{"formula": "elementary step CH₃C* + * → CH₃* + C* on Ni(111)", "xc": "RPBE//rev-vdW-DF2", "activation barrier from the adsorbed reactant [eV]": 2.12}
{"formula": "wurtzite AlN", "sg": "P63mc", "case": "As on N's site, charge +2, spin 1, about Cs symmetry, nucleus: Al with 4 N at 1.85 to 2.15 Å, 1 As at 2.49 Å and 3 Al at 2.62 Å, 2.49 Å from the atom with the most spin", "xc": "hybrid DFT (HSE06)", "remark": "the isotropic part lacks core polarization", "principal ²⁷Al hyperfine value (smallest in size) [MHz]": -16.6, "principal ²⁷Al hyperfine value (middle in size) [MHz]": -23.0, "principal ²⁷Al hyperfine value (largest in size) [MHz]": -23.7}
{"formula": "ordered Hf₀.₅Zr₀.₅O₂", "sg": "#2", "case": "Zn-on-Zr substitution, chemically ordered alloy, elemental reservoirs (Δμ_i = 0 for all species)", "xc": "rev-vdW-DF2 with HSE06 band edges", "remark": "not checked against measurements", "formation energy with Fermi level in mid gap [eV]": 7.32, "most stable charge with Fermi level in mid gap [e]": -2}
{"formula": "non-crystalline In-Ga oxide of metal composition In:Ga = 3:1", "case": "Ga atom (bonded to 4 O; to 5 O without the defect; 3.23 Å from the defect) at an O vacancy (charge +2; the missing O was bonded to 4 In; nearest metals In at 2.0 Å, In at 2.2 Å, In at 2.3 Å, In at 3.0 Å and Ga at 3.2 Å)", "xc": "DFT (r2SCAN)", "remark": "such values missed their lab check; a learned potential made the glass", "quadrupole coupling C_Q of ⁷¹Ga [MHz]": -14.4, "field-gradient asymmetry η": 0.48}
{"formula": "non-crystalline In-Zn oxide of metal composition In:Zn = 2:1", "case": "Zn atom (bonded to 4 O and 1 H; to 5 O without the defect; 1.74 Å from the defect) at interstitial H (charge -1; as H on metal; nearest metals Zn at 1.6 Å, Zn at 1.7 Å, In at 3.0 Å, Zn at 3.3 Å and In at 3.4 Å)", "xc": "DFT (r2SCAN)", "remark": "not checked against measurements; a learned potential made the glass; usually not the lowest form at this charge; without the cell's charged background, about 0.2 eV higher per unit of positive charge; with the core hole its sign may differ", "initial-state Zn 1s binding-energy shift (relative to its element's mean in the defect-free film) [eV]": -0.11, "initial-state Zn 1s binding-energy shift (relative to the same atom without the defect) [eV]": 0.36}
{"formula": "F-substituted O site in an a-SiO₂ stack with Mo(110) electrodes on both sides and 1.8 more O per square nanometre", "case": "interface 1, a-SiO₂ side, 4.6 Å from the electrode's surface plane, site bonded to 2 Si, 8.9×10¹³ /cm²", "xc": "hybrid DFT (HSE06)", "remark": "one site in one model; includes another atom's leaving its site", "number of Bader electrons that the electrode gains from the defect": -0.72, "length of the F atom's shortest bond, to Si [Å]": 1.56, "Bader charge of the F atom [e]": -0.86}
{"formula": "the gas-phase ion-pair formation e⁻ + Si(iBu)F2 → Si(iBu)F⁺ + F⁻ + e⁻", "xc": "CCSD(T)//ωB97X-D3(BJ)", "remark": "not checked against measurements", "thermochemical threshold energy at 0 K [eV]": 10.12}
{"formula": "otherwise pristine GaAs(001)-(2×4)β2", "case": "reaction Cl* → Cl(g) (desorption of a radical) at a surface As atom, a neighbouring As bears nothing, the dimer is a top one, 2.55 nm² cell", "xc": "r2SCAN+rVV10", "remark": "not checked against measurements", "desorption energy [eV]": 1.89}
{"formula": "gaseous Al(PH3)", "case": "name: (phosphine)aluminium", "xc": "binary-encounter-Bethe (BEB) theory on Hartree-Fock orbitals with an ωB97M-V threshold", "remark": "not checked against measurements", "peak total electron-impact ionization cross section [Å²]": 10.5, "electron energy at the peak of the ionization cross section [eV]": 44}
{"formula": "O vacancy near the SiO₂/4H-SiC(11̄00) interface", "case": "within a-SiO₂, 3.2 Å beyond interface 2, first shell of 2 Si", "xc": "DFT (r2SCAN)", "remark": "one site in one model; one charge is only metastable; not converged with the cell's size; the same calculation in HSE06 missed its lab check", "transition level above valence band of 4H-SiC (+2/0) [eV]": -0.36}
{"formula": "(100) silicon with a 2×1 dimer reconstruction and every dimer atom singly H-terminated", "case": "etch step (*Si)2(*SiH)SiH + I(g) → (*Si)2(*SiH)Si• + HI(g) (I• taking H), supercell cross-section 1.18 nm²", "xc": "r2SCAN+rVV10", "remark": "this method missed its lab check on barriers; a lower path may exist; semilocal DFT tends to lower or remove radicals' barriers; the products lie above the transition state; the saddle covers only part of the step; without the halogen atom's spin-orbit coupling", "transition-state energy (relative to the separated reactants) [eV]": -0.47}
{"formula": "amorphous InGaZnO₄ cooled from the melt at 3 K/ps", "case": "O atom (bonded to 1 Ga and 3 Zn; 3.21 Å from the defect) at an O vacancy holding two H (charge 0; as two H on metals; the missing O was bonded to 3 In and 1 Zn; nearest metals Zn at 1.9 Å, In at 2.2 Å, In at 2.2 Å, In at 2.3 Å and Ga at 3.1 Å)", "xc": "DFT (r2SCAN)", "remark": "such values missed their lab check; a learned potential made the glass; the sign means little, as η is near 1", "quadrupole coupling C_Q of ¹⁷O [MHz]": 2.02, "field-gradient asymmetry η": 0.95}
{"formula": "tantalum nitride (TaN)", "sg": "#189", "case": "hydrogen trapped by the nitrogen vacancy", "xc": "DFT (r2SCAN)", "remark": "not checked against measurements", "log10 of the vacancies per host atom needed to trap half of the H (100 °C)": -11.4, "log10 of the vacancies per host atom needed to trap half of the H (400 °C)": -6.7, "log10 of the vacancies per host atom needed to trap half of the H (800 °C)": -4.6}
{"formula": "cubic Sc2O3", "sg": "Ia-3", "case": "F on O's site", "xc": "DFT (r2SCAN)", "remark": "this charge state isn't settled; may be far off, from a poor partition", "Bader charge of the F atom (defect charge +1) [e]": -0.84, "Bader charge of the F atom (defect charge -1) [e]": -0.85}
{"formula": "Si2Cl6 adsorbed on Ni/Si-terminated NiSi(111)", "xc": "optB88-vdW//rev-vdW-DF2", "remark": "the same calculation in rev-vdW-DF2 missed its lab check on binding energies", "harmonic free energy of adsorption at 10 Pa (200 °C) [eV]": 0.60, "harmonic free energy of adsorption at 10 Pa (300 °C) [eV]": 0.86, "harmonic free energy of adsorption at 10 Pa (400 °C) [eV]": 1.11}
{"formula": "gas-phase reaction Zn(acac)2(NHMe2) → Zn(acac)2 + HNMe2", "case": "acac: acetylacetonato", "xc": "a collision-limit estimate on ωB97M(2)//PBE0-D3(BJ)", "remark": "not checked against measurements; at the collision or kT/h limit", "log10 of an upper bound on the high-pressure rate constant in s⁻¹ (400 °C)": 13.1}